{"compound": "surface step CH2C(O)CCHC* + O* → CHC(O)CCHC* + OH* on the (100) face of iridium", "method": "optB88-vdW//rev-vdW-DF2", "remark": "the same calculation in rev-vdW-DF2 missed its lab check; a lower path, on which other bonds change too, may exist", "activation barrier from reactants adsorbed at infinite separation [eV]": 1.11}
{"compound": "the reaction Ti(N(CH3)2)2Cl2* + H* → Ti(N(CH3)2)2Cl* + HCl* on Si/Ti-terminated C54-TiSi2(131) (axes a < b < c)", "method": "RPBE//rev-vdW-DF2", "remark": "a reactant or product has no intact minimum", "activation barrier from reactants adsorbed at infinite separation [eV]": 1.23}